{"compound": "PdTeO3", "space_group": "P21/m", "method": "HSE12", "calculated direct band gap [eV]": 2.972, "median of the optical transition energies [eV]": 7.756}
{"compound": "NbRh6Ta", "space_group": "#123", "method": "hybrid DFT (HSE06)", "calculated band gap E_g [eV]": 0.0}
{"compound": "C3Si2", "space_group": "#12", "system": "+1% uniaxial strain along [100]", "method": "GFN1-xTB (tight binding)", "CBM effective mass [m_e]": 0.82}
{"compound": "Cd3HgS4", "space_group": "#38", "system": "-1.5% biaxial strain in the (010) plane", "method": "DFT (LDA)", "hole eff. mass (directional harmonic avg.) [m_e]": 0.289, "E_strain [meV per atom]": 2.921, "direction-averaged in-plane stress σ_ip (positive for tension) [GPa]": -1.264}